{"compound": "AgBC4P2N2", "space_group": "No. 35", "method": "HSE06", "remark": "doubtful: it includes the strain energy of another functional's geometry", "mixing enthalpy with respect to P-43m AgBC4N4 and P-43m AgBC4P4 [meV atom⁻¹]": -30.26}